First-principles data

Cd3Zn2Se4Te (R3m), neutral Zn vacancy (next to 3 Se and 1 Te), 40-atom cell, from the pure elements
functional: HSE06
remark: doubtful: it includes the strain energy of another functional's geometry
ΔE_f: 3.37 eV

V12Al3Sn (Pmmm), neutral Al vacancy (site 1 of 2), 32-atom cell, from the pure elements
functional: PBEsol
ΔE_f: 3.58 eV

Y₈NSe₃S₃ (#166), neutral Y self-interstitial, supercell size: 30 atoms, reference: pure elements
functional: r2SCAN
ΔE_f: 3.12 eV

HfTiV₂Se₈, neutral Se vacancy defect (next to 2 Hf and 1 V) in a sheet, supercell size: 36 atoms, reference: pure elements
functional: HSE06
remark: doubtful: it includes the strain energy of another functional's geometry
ΔE_f: 1.40 eV

SrO₄Cl₂, neutral O vacancy defect in a sheet, supercell size: 28 atoms, reference: pure elements
functional: HSE06
remark: doubtful: it includes the strain energy of another functional's geometry
ΔE_f: 0.25 eV

MgZnSe₂ (#8), neutral Mg vacancy defect (site 2 of 4), supercell size: 32 atoms, reference: pure elements
functional: LDA
remark: doubtful: it includes the strain energy of another functional's geometry
ΔE_f: 5.04 eV

Sb₂SnSe₅ (#1), neutral Sb vacancy defect (site 1 of 2), supercell size: 32 atoms, reference: pure elements
functional: HSE06+D3(BJ)
remark: doubtful: it includes the strain energy of another functional's geometry
ΔE_f: 1.65 eV

Na₃MoCl₆ (#163), neutral Na vacancy defect (site 2 of 2), supercell size: 40 atoms, reference: pure elements
functional: MACE-MPA-0 (machine-learned potential)
ΔE_f: 2.57 eV

Ca₂H₃Br (#164), neutral Ca self-interstitial, supercell size: 54 atoms, reference: pure elements
functional: LDA
remark: doubtful: it includes the strain energy of another functional's geometry
ΔE_f: 3.72 eV

SrGeN₂ (#122), neutral Ge vacancy defect, supercell size: 32 atoms, reference: pure elements
functional: SevenNet-0 (machine-learned potential)
ΔE_f: 5.67 eV

Au₇AgGa₂Sb₂ (#139), neutral Au vacancy defect (6-fold site), supercell size: 24 atoms, reference: pure elements
functional: PBEsol
ΔE_f: 1.10 eV

Pd5SnTe2, neutral Pd-on-Sn antisite in a sheet, 32-atom cell, from the pure elements
functional: HSE06
remark: doubtful: it includes the strain energy of another functional's geometry
ΔE_f: 2.48 eV